monoclinic BaP2 (P21/c) by r²SCAN+rVV10 -> LTC in the direction of easiest heat flow at room temperature from the phonon Boltzmann equation at the r2SCAN level 0.85 W/(m K)
cubic ordered Mg0.25Cd0.75S (P-43m) by r²SCAN+rVV10 -> density 4.17 g/cm³, ΔE vs. competing phases 17 meV per atom, energy of cohesion 3.26 eV/atom